DFT results

Compound & Symmetry & Theory & Remark & Energy of formation [eV per atom] & experiment \\
\hline
Mg3Sn2O5 & I4/mmm, tetragonal & PBE & - & -1.86 & - \\
2H delafossite CuInO2 & - & MACE-MPA-0 (machine-learned potential) & - & -1.28 & - \\
Sb2Se3 & C2/m, monoclinic & PBE+D3 & - & -0.21 & Sb2Se3 (Pnma): formation enthalpy = -127.7 kJ/mol (298 K) \\
MnCo & P-6m2, hexagonal & MACE-MPA-0 (machine-learned potential) & - & 0.01 & - \\
Nb3Si3C5 & Cm & PBEsol & - & 0.02 & - \\
CoAgSi2 & Pmn2_1, orthorhombic & vdW-DF-C09 & doubtful: it relaxed to a cell whose proportions differ from the given one's by over 8% & 0.01 & - \\
CaBi2V2O9 & Aea2, orthorhombic & PBE+U & - & -2.31 & - \\
MoC2 & I4/mmm, tetragonal & PBE & - & 0.87 & - \\
MnFeO3 & R3c, rhombohedral & PBEsol & - & -1.45 & - \\
TiN & P6_3/mmc, hexagonal & r2SCAN & - & -1.84 & TiN (face-centred cubic, Fm-3m): formation enthalpy = -80.5 kcal/mol \\
La2CdGeO6 & P4/mmm, tetragonal & PBEsol & - & -2.22 & - \\
TiNiGe2Si2 & C2, monoclinic & LDA & doubtful: it includes the strain energy of another functional's geometry & -0.18 & - \\